Simulation summary

nitrogen on the oxygen site near the Al2O3/Al0.25Ga0.75N(0001) interface, 2.9 Å into the amorphous Al2O3 from interface 2, the N face, (000-1), of Al0.25Ga0.75N against Al2O3, at a site bonded to 3 Al by r2SCAN meta-GGA (remark: one site in one model; a metastable level in HSE06; not converged with the cell's size; its depth differs with its charge; the same calculation in HSE06 missed its lab check) → trap energy ET − EV for the +2/+1 transition, with respect to the Al0.25Ga0.75N valence band 1.08 eV
interstitial H near the interface of Si3N4 on the polar faces of Al0.25Ga0.75N, 2.0 Å into the amorphous Si3N4 from interface 2, the N face, (000-1), of Al0.25Ga0.75N against Si3N4, bonded to 1 N at charge +1, bonded to 1 N at charge -1 by TASK (remark: one site in one model; a metastable level in HSE06; includes a wider rearrangement of the stack; the defect moves or rebonds away from this site; the H stays a proton, with its electrons on the stack's own atoms; not converged with the cell's size; the same calculation in HSE06 missed its lab check) → trap energy ET − EV for the 0/-1 transition, with respect to the Al0.25Ga0.75N valence band 0.82 eV
O vacancy close to the SiO2/Al0.25Ga0.75N interface for the two polar orientations of Al0.25Ga0.75N, 4.7 Å into the amorphous SiO2 from interface 2, the N face, (000-1), of Al0.25Ga0.75N against SiO2, at a site bonded to 2 Si by HSE06 hybrid DFT (remark: one site in one model; its rebonding leaves an atom further out short of a bond; this method missed its lab check) → trap energy ET − EV for the +2/0 transition, with respect to the Al0.25Ga0.75N valence band 1.49 eV, thermodynamic transition level (+2/0), energy below the conduction band edge of Al0.25Ga0.75N 2.23 eV, defect level (+2/0) above EV of a-SiO2 2.32 eV, conduction band minimum of amorphous SiO2 minus the (+2/0) charge transition level 5.15 eV